compound; symmetry; system; method; remark; result
B-Nb2O5; C2/c; Pb on Nb's site; r²SCAN with HSE06 band edges; "spin-orbit coupling matters here, and is left out; the host's gap is unsure; this method missed its lab check"; "transition level above valence band (-1/-3) 3.19 eV; transition level below conduction band (-1/-3) 0.87 eV"
baddeleyite-type hafnium oxide; -; Ca_Hf-H_i complex, net spin 1 μB at charge +2 and 0 μB at charge +1; HSE06; "the same atoms are lower as another defect; the host itself traps this carrier about as well"; "transition level above valence band (+2/+1) 0.26 eV; transition level below conduction band (+2/+1) 5.46 eV"
monoclinic arsenic triselenide; P2_1/c; point defect Mn_i; r²SCAN+rVV10 with HSE06 band edges; "a lower state may be missing; less sure for a partly filled d or f shell; a charge may not be stable"; "transition level above valence band (-1/-2) 1.71 eV; transition level below conduction band (-1/-2) 0.29 eV"
beta-silicon nitride; -; Hf_Si-Mg_Si complex, in its lowest form at each charge; DD-r²SCAN; not checked against measurements; "transition level above valence band (-1/-2) 2.16 eV; pressure coefficient of the transition level's height above the valence band (-1/-2) 7 meV/GPa; pressure coefficient of the transition level's depth below the conduction band (-1/-2) 7 meV/GPa"
diamond cubic silicon; Fd-3m; Au_Si-C_Si complex, in its lowest form at each charge; HSE06; -; "transition level above valence band (+1/0) 0.26 eV; pressure coefficient of the transition level's height above the valence band (+1/0) -1 meV/GPa; pressure coefficient of the transition level's depth below the conduction band (+1/0) -17 meV/GPa"
IGZO; P2/m; Hf_In-W_In complex, with its cations ordered, on the In site with 6 O neighbours at a mean 2.19 Å and the In site with 6 O neighbours at a mean 2.19 Å, net spin 1 μB at charge +3 and 2 μB at charge +2, in a metastable form at charge +2; r2SCAN; "the pair isn't bound at some charges; this method missed its lab check"; "transition level above valence band (+3/+2) 1.66 eV; transition level below conduction band (+3/+2) 0.14 eV"
YAl3N4; Cm; Ag on Al's site, an ordered alloy, on the 2a site with 4 N neighbours at a mean 1.96 Å; G₀W₀@r²SCAN + r²SCAN relaxation energies; "less sure for a partly filled d or f shell; a charge may not be stable; an unsure finite-size correction; the carriers may be the host's own; the host's gap may be too narrow; not converged with the cell's size; not checked against measurements"; transition level above valence band (+4/+3) 0.12 eV
4H-silicon carbide; P6_3mc; Mg_Si-Si_C complex, on the quasi-cubic site of C and the quasi-cubic site of Si, net spin 0 μB at charge 0 and 1 μB at charge -1; HISS; this method missed its lab check; "transition level above valence band (0/-1) 1.63 eV; transition level below conduction band (0/-1) 2.06 eV"
cristobalite-like germanium diselenide; I-42d; point defect P_i; HSE06; "a lower state may be missing; the guest may have taken a host atom's site; a charge may not be stable; the host's gap may be too narrow; this method missed its lab check"; "transition level above valence band (+3/+1) 0.14 eV; transition level below conduction band (+3/+1) 2.31 eV"
zinc-blende gallium arsenide; F-43m; S_As-V_Ga complex, net spin 2 μB at charge 0 and 1 μB at charge -1; HISS; "the spin is unsure; this method missed its lab check"; "transition level above valence band (0/-1) 0.38 eV; transition level below conduction band (0/-1) 1.33 eV"
HZO; Pc; point defect Fe_Hf, net spin 6 μB at charge 0 and 5 μB at charge -1; HISS; "the same atoms are lower as another defect; the spin is unsure; this method missed its lab check"; "transition level above valence band (0/-1) 1.41 eV; transition level below conduction band (0/-1) 5.08 eV"
fluorite calcium fluoride; -; point defect Pt_i; r²SCAN with HSE06 band edges; "a lower state may be missing; spin-orbit coupling matters here, and is left out; less sure for a partly filled d or f shell; an unsure finite-size correction; the host's gap may be too narrow"; "transition level above valence band (+2/+1) 3.67 eV; transition level below conduction band (+2/+1) 5.78 eV"